First-principles data

tetragonal Ni2RhAl [P4/mmm] | DFT (PBEsol) | magnetic moment: 0.14 μB per atom
tetragonal MgCoGa [I4mm] | HISS | magnetic moment: 0.53 μB per atom
orthorhombic MgNiO2 [Pmmm], [001] axis strained by -4.5%, remaining dimensions unchanged | DFT (r2SCAN) | magnetic moment: 0.00 μB per atom
cubic Nb4Rh4Bi3Sb [P-43m] | DFT-LDA | magnetic moment: 0.00 μB per atom
monoclinic MoGaOBr4 [C2] | hybrid DFT (HSE06) | magnetic moment: 0.14 μB per atom
tetragonal FePt2Hg [P4/mmm] | HISS | magnetic moment: 1.04 μB per atom
hexagonal Ti2Zn [P6_3/mmc], in the Ti2Al lattice | r2SCAN+D3(BJ) (remark: doubtful: the cells may be in different spin or electronic states, so their differences needn't come from the stated change) | magnetic moment: 0.67 μB per atom
tetragonal MoCuNi2 [I4/mmm], in the MoPtNi2 lattice | DFT (r2SCAN) | magnetic moment: 0.30 μB per atom
La6MnZnN2 [I4/mmm], +2.4% biaxial strain in the (110) plane, other dimensions held | DFT (r2SCAN) | magnetic moment: 0.19 μB per atom
tetragonal MgTi2Au3 [P4/mmm] | LDA+SOC | magnetic moment: 0.00 μB per atom
monoclinic GdY3O4F4 [Cm] | hybrid DFT (HSE06) | magnetic moment: 0.58 μB per atom
orthorhombic PdNi2AgCu2 [Cmmm] | hybrid DFT (HSE06) | magnetic moment: 0.32 μB per atom
orthorhombic IrNi5 [Cmmm], -1.5% biaxial strain parallel to (010) | BEEF-vdW | magnetic moment: 0.62 μB per atom
orthorhombic Mn3Ga2Al [Cmmm], under +4.5% shear between [010] and [001] | PBEsol+SOC | magnetic moment: 1.25 μB per atom
Heusler MnCo2Ge, at p = 10 GPa | MS2 | magnetic moment: 1.25 μB per atom; vs lab value: MnCo2Ge (Heusler, Fm-3m) at ambient pressure: saturation moment per atom = 1.23 μB
orthorhombic Fe3GaGe2 [Cmmm] | DFT-LDA | magnetic moment: 0.73 μB per atom
tetragonal K2FeGeTe4 [I-42m] | hybrid DFT (HSE06) (remark: doubtful: the cell isn't fully relaxed) | magnetic moment: 0.50 μB per atom
orthorhombic Fe3MnB2 [Fmm2] | DFT (r2SCAN) | magnetic moment: 1.61 μB per atom
orthorhombic TiVNb2O8 [Immm] | AM05 | magnetic moment: 0.21 μB per atom
hexagonal TiBiTe2 [P-6m2] | DFT-LDA | magnetic moment: 0.00 μB per atom
RhCu [R-3m], on the lattice of PtCu | hybrid DFT (HSE06) | magnetic moment: 0.31 μB per atom
tetragonal MnZnSn [P4/nmm] | optB88-vdW (remark: not the ground state) | magnetic moment: 0.94 μB per atom
TiAg3 [P63/mmc], +1% biaxial strain in the (0001) plane | r2SCAN-L | magnetic moment: 0.38 μB per atom
L12 PtNi3, -2% biaxial strain parallel to (110) | DFT (PBEsol) | magnetic moment: 0.58 μB per atom; vs lab value: unstrained PtNi3 (Cu3Au type (L1_2), ordered, Pm-3m): saturation moment per atom = 0.38 μB (annealed, ordered; extrapolated to 0 K)